DFT results

crystal; case; functional; remark; quadrupole coupling C_Q of ²H [MHz]; field-gradient asymmetry η
amorphous InGaZnO₄ (a-InGaZnO₄); "H atom (neighbours Zn at 1.76 Å (which has 3 O), In at 1.89 Å (4 O); nearest O at 2.76 and 2.82 Å) at an O vacancy holding one H (charge +1; as H on metal; the missing O was bonded to 2 In, 1 Ga and 1 Zn; nearest metals In at 2.0 Å, Zn at 2.1 Å, Ga at 2.2 Å, In at 2.8 Å and Zn at 3.2 Å)"; LAK on r2SCAN geometries; "such values missed their lab check, which had only other elements; a learned potential made the glass"; 0.048; 0.49